DFT (PBEsol) gives a (100) film of SnLa2Se5 (roughly 12 angstroms thick, using the ordered phase's crystallographic axes) a DOS near EF (about ±0.2 eV) of 0.133 states/eV per atom. hybrid DFT (HSE06) predicts that the (10-10) surface plane of Ni2BaGe (P63/mmc, hexagonal) (film 3.6 angstroms in thickness) (remark: doubtful) has a DOS near EF (about ±0.2 eV) of 0.707 states/eV per atom. DFT (PBEsol) gives GaBa2Se (Cmcm, orthorhombic) a DOS near EF (about ±0.2 eV) of 0.773 states/eV per atom. hybrid DFT (HSE06) predicts that the (100) surface of Au2Cu2Sn (P4/mbm) (6.9 Å film) (remark: doubtful) has a DOS near EF (about ±0.2 eV) of 0.323 states/eV per atom. LDA (VWN) predicts that a (110) film of CuWTa2 (t ≈ 9 Å, outermost Cu atoms replaced with Pt) has a DOS near EF (about ±0.2 eV) of 0.783 states/eV per atom. DFT (r2SCAN) predicts that the (010) surface plane of ordered NbW0.5Mo1.5 (Cmmm, orthorhombic) (film 13.5 angstroms in thickness) (remark: doubtful) has a DOS near EF (about ±0.2 eV) of 0.587 states/eV per atom. DFT (PBEsol) gives the (10-10) surface plane of Sc2GeS (R-3m, rhombohedral) (film 5.4 angstroms in thickness) a DOS near EF (about ±0.2 eV) of 0.854 states/eV per atom. DFT (r2SCAN) gives Au2Pt (P-3m1, trigonal) a DOS near EF (about ±0.2 eV) of 0.397 states/eV per atom and a Fermi velocity averaged over the Fermi surface of 8.596 10⁵ m/s. DFT (r2SCAN) gives the (010) surface plane of PdV4 (Fmmm, orthorhombic) (film 6.4 angstroms in thickness) a DOS near EF (about ±0.2 eV) of 1.055 states/eV per atom. hybrid DFT (HSE06) predicts that a (10-10) film of AlYMg (t ≈ 9 Å, outermost Y atoms replaced with Lu) has a DOS near EF (about ±0.2 eV) of 0.917 states/eV per atom. DFT (PBEsol) gives Y5SbBi4 (Immm, orthorhombic) a DOS near EF (about ±0.2 eV) of 0.160 states/eV per atom, a G_Hill of 33.52 GPa, an E_VRH of 84.93 GPa, a ν (Hill average) of 0.267, a longitudinal wave speed cL in a polycrystal of 3.685 km/s and a transverse wave speed cT in a polycrystalline solid of 2.078 km/s. DFT (PBEsol) predicts that L12 Al3Tm has a DOS near EF (about ±0.2 eV) of 2.610 states/eV per atom, a Fermi velocity averaged over the Fermi surface of 0.980 10⁵ m/s, a spin polarization near the Fermi level of -87.90 % and a largest local magnetic moment (spin contribution) of 1.335 μB. DFT (PBEsol) gives the (110) surface plane of ordered Hf0.2Ti0.8C (I4/mmm, tetragonal) (film 4.4 angstroms in thickness) (remark: doubtful) a DOS near EF (about ±0.2 eV) of 0.188 states/eV per atom. HISS predicts that the (100) surface plane of Al5Ni2Nb (I4/mmm, tetragonal) (film 5.9 angstroms in thickness) has a DOS near EF (about ±0.2 eV) of 0.244 states/eV per atom. HISS predicts that BaLa3 (P4/mmm) has a DOS near EF (about ±0.2 eV) of 1.342 states/eV per atom and a Fermi velocity averaged over the Fermi surface of 3.242 10⁵ m/s. OFR2 predicts that the (100) surface plane of GaZn2Hf2 (P4/mbm, tetragonal) (film 12.8 angstroms in thickness) has a DOS near EF (about ±0.2 eV) of 0.630 states/eV per atom. DFT (r2SCAN) predicts that the (100) surface plane of D022 vanadium trialuminide (I4/mmm, tetragonal) (film 5.6 angstroms in thickness) has a DOS near EF (about ±0.2 eV) of 0.526 states/eV per atom, a spin polarization near the Fermi level of -30.18 % and a largest local magnetic moment (spin contribution) of 1.661 μB. OFR2 predicts that the (010) surface plane of Al3ZnSr2 (Cm, monoclinic) (film 9.4 angstroms in thickness) has a DOS near EF (about ±0.2 eV) of 0.719 states/eV per atom. DFT (PBEsol) gives a (11-20) film of ZnAg2La (roughly 11 angstroms thick, using the ordered phase's crystallographic axes) a DOS near EF (about ±0.2 eV) of 0.801 states/eV per atom. TM predicts that the (100) surface plane of iridium diboride (Pmmn, orthorhombic) (film 4.7 angstroms in thickness) has a DOS near EF (about ±0.2 eV) of 0.374 states/eV per atom. DFT (PBEsol) gives the (110) surface of Ti2CoGa (P4/mmm) (3.9 Å film) a DOS near EF (about ±0.2 eV) of 1.097 states/eV per atom. r2SCAN+SOC predicts that GaCu2Y2 (C2/c, monoclinic) has a DOS near EF (about ±0.2 eV) of 0.561 states/eV per atom. SCAN+rVV10 predicts that the (110) surface of HfZrAuAg (P4mm) (9.8 Å film) has a DOS near EF (about ±0.2 eV) of 0.650 states/eV per atom. mBEEF gives a sheet of Sn2NbS6 (P-31m, trigonal) (3L) a DOS near EF (about ±0.2 eV) of 0.213 states/eV per atom.